Calculated properties

HSE06-D3(BJ)//r2SCAN+rVV10 run on amorphous HfO₂ with adsorbed O-Co(C₅H₅)* (OH density 6.7 per nm²) from the reaction of cobaltocene (CoCp2) with O-H* that releases cyclopentadiene, reaction Co(C5H5)* + H2 → CoH* + CpH, surface cell area 1.19 nm² (remark: not checked against measurements; one patch of a glass that a learned potential made; the precursor's own reaction is doubtful; the reference surface relaxed to a lower form) finished: reaction energy (from the separated reactants to the adsorbed products) = 0.79 eV, reaction energy (from the separated reactants to the separated products) = 1.46 eV, desorption energy of the gaseous product = 0.67 eV